Formula	System	Theory	Result
aqueous [Sn(C5H7O2)(OH)3(H2O)]	distorted octahedral, singlet, ligand bound by 2 carbonyl O; ligand, in any protonation state: acetylacetonate	ωB97M-V/SMD//B3LYP-D4 with no outer waters	intrinsic atomic orbital charge on Sn 1.96 e; intrinsic atomic orbital charge on the acetylacetonate ligand -0.41 e; intrinsic atomic orbital charge on the water ligand 0.17 e; mean intrinsic atomic orbital charge per hydroxide ligand -0.57 e; intrinsic atomic orbital charge on the most positive H 0.439 e
[Sn(C₆H₅N₃)(OH)(H₂O)₂]+ in aqueous media	distorted seesaw, singlet, ligand bound by 1 ring N, protonated at ring N; ligand, in any protonation state: benzotriazole	ωB97M-V/SMD//B3LYP-D4 with no outer waters	intrinsic atomic orbital charge on Sn 1.14 e; intrinsic atomic orbital charge on the benzotriazole ligand 0.23 e; mean intrinsic atomic orbital charge per water ligand 0.11 e; intrinsic atomic orbital charge on the hydroxide ligand -0.60 e; intrinsic atomic orbital charge on the most positive H 0.433 e
[Sn(OH)₆]²⁻ dianion in the aqueous phase	six-coordinate octahedral, total spin 0	ωB97M-V/SMD//B3LYP-D4 with no outer waters	intrinsic atomic orbital charge on Sn 1.90 e; mean intrinsic atomic orbital charge per hydroxide ligand -0.65 e; intrinsic atomic orbital charge on the most positive H 0.371 e
aqueous [Sn(HO₂)(OH)₃(H₂O)₂] complex	octahedral, singlet, ligand bound by 1 O, protonated at O; ligand, in any protonation state: peroxide	ωB97M-V/SMD//B3LYP-D4 with no outer waters	intrinsic atomic orbital charge on Sn 1.95 e; intrinsic atomic orbital charge on the HO2 ligand -0.57 e; mean intrinsic atomic orbital charge per water ligand 0.16 e; mean intrinsic atomic orbital charge per hydroxide ligand -0.57 e; intrinsic atomic orbital charge on the most positive H 0.440 e
[Sn(C₆H₄O₂)(OH)₂]²⁻ dianion in the aqueous phase	distorted seesaw, singlet, ligand bound by 2 phenolic O; ligand, in any protonation state: catecholate	ωB97M-V/SMD//B3LYP-D4 with no outer waters	intrinsic atomic orbital charge on Sn 0.93 e; intrinsic atomic orbital charge on the catecholate ligand -1.52 e; mean intrinsic atomic orbital charge per hydroxide ligand -0.70 e; intrinsic atomic orbital charge on the most positive H 0.358 e
aqueous [SnF(OH)5]²⁻	octahedral, singlet	ωB97M-V/SMD//B3LYP-D4 with no outer waters	intrinsic atomic orbital charge on Sn 1.94 e; intrinsic atomic orbital charge on the F ligand -0.73 e; mean intrinsic atomic orbital charge per hydroxide ligand -0.64 e; intrinsic atomic orbital charge on the most positive H 0.375 e
aqueous [Sn(NO₃)(OH)₃(H₂O)₂] complex	octahedral, singlet, ligand bound by 1 O; ligand, in any protonation state: nitrate	ωB97M-V/SMD//B3LYP-D4 with no outer waters	intrinsic atomic orbital charge on Sn 1.97 e; intrinsic atomic orbital charge on the NO3 ligand -0.72 e; mean intrinsic atomic orbital charge per hydroxide ligand -0.55 e; mean intrinsic atomic orbital charge per water ligand 0.19 e; intrinsic atomic orbital charge on the most positive H 0.449 e
aqueous [SnF2(OH)2(H2O)2]	octahedral, singlet	ωB97M-V/SMD//B3LYP-D4 with no outer waters	intrinsic atomic orbital charge on Sn 2.06 e; mean intrinsic atomic orbital charge per F ligand -0.67 e; mean intrinsic atomic orbital charge per hydroxide ligand -0.56 e; mean intrinsic atomic orbital charge per water ligand 0.20 e; intrinsic atomic orbital charge on the most positive H 0.448 e
aqueous [Sn(C₂O₄)(H₂O)₂] complex	distorted seesaw, singlet, ligand bound by 2 carboxyl O; ligand, in any protonation state: oxalate	ωB97M-V/SMD//B3LYP-D4 with no outer waters	intrinsic atomic orbital charge on Sn 1.21 e; intrinsic atomic orbital charge on the oxalate ligand -1.47 e; mean intrinsic atomic orbital charge per water ligand 0.13 e; intrinsic atomic orbital charge on the most positive H 0.430 e
SnF₅(H₂O)⁻ (aq)	six-coordinate octahedral, total spin 0	ωB97M-V/SMD//B3LYP-D4 with no outer waters	intrinsic atomic orbital charge on Sn 2.16 e; mean intrinsic atomic orbital charge per F ligand -0.67 e; intrinsic atomic orbital charge on the water ligand 0.21 e; intrinsic atomic orbital charge on the most positive H 0.452 e
aqueous [Sn(NH3)5]²⁺	roughly square pyramidal, singlet	ωB97M-V/SMD//B3LYP-D4 with no outer waters	intrinsic atomic orbital charge on Sn 1.00 e; mean intrinsic atomic orbital charge per ammonia ligand 0.20 e; intrinsic atomic orbital charge on the most positive H 0.343 e
aqueous [Sn(C6H4O2)(OH)2(H2O)2]	octahedral, singlet, ligand bound by 2 phenolic O; ligand, in any protonation state: catecholate	ωB97M-V/SMD//B3LYP-D4 with no outer waters	intrinsic atomic orbital charge on Sn 1.96 e; intrinsic atomic orbital charge on the catecholate ligand -1.24 e; mean intrinsic atomic orbital charge per water ligand 0.19 e; mean intrinsic atomic orbital charge per hydroxide ligand -0.55 e; intrinsic atomic orbital charge on the most positive H 0.446 e